DFT results

| Compound | Symmetry | Method | Incompressibility [GPa] | experiment |
|---|---|---|---|---|
| Al2FrSbTe2 | No. 115 | r²SCAN+D4 | 33 | - |
| PrMgNi4 | F-43m | DFT (r2SCAN) | 123 | - |
| Co8Y7O24 | No. 8 | DFT (r2SCAN) | 182 | - |
| Al3RaSi | No. 129 | DFT (r2SCAN) | 55 | - |
| Tc12Re12ZrGe4 | No. 217 | DFT (r2SCAN) | 297 | - |
| Mo2Al4O9 | No. 165 | r²SCAN+U | 234 | - |
| Al7Cu24Sb | No. 221 | DFT (r2SCAN) | 147 | - |
| Na3Ga3WO14As2 | No. 150 | DFT (r2SCAN) | 64 | - |
| HfMgGe3O9 | No. 148 | DFT (r2SCAN) | 221 | - |
| AgYPoO | No. 129 | DFT (r2SCAN) | 72 | - |
| SnAg2Cl4 | No. 42 | r²SCAN+rVV10 | 29 | - |
| Ti6N7 | No. 164 | r²SCAN+rVV10 | 292 | - |
| GeTe2 | No. 14 | r²SCAN+D4 | 14 | - |
| Ti21N23 | No. 123 | DFT (r2SCAN) | 269 | - |
| Ga2Co4Sc9Ge | No. 123 | DFT (r2SCAN) | 83 | - |
| SiC | P63 | DFT (r2SCAN) | 213 | SiC (cubic, F-43m): bulk modulus = 210 GPa (293 K, polycrystal average from single-crystal data) |
| GaHg2AgS4 | No. 121 | DFT (r2SCAN) | 63 | - |
| GaKGe | No. 129 | r²SCAN+rVV10 | 29 | - |
| GdCuHg30Se8S24 | Cm | r²SCAN+rVV10 | 55 | - |
| Nb3Sb4Te3 | No. 229 | r²SCAN+rVV10 | 100 | - |
| AlSc2YO6 | No. 36 | DFT (r2SCAN) | 158 | - |
| Mo4Ti12N15 | No. 139 | DFT (r2SCAN) | 308 | - |
| Rb2GeCl4 | No. 62 | r²SCAN+rVV10 | 17 | - |
| 1T-RhTe2 | - | r²SCAN+rVV10 | 59 | - |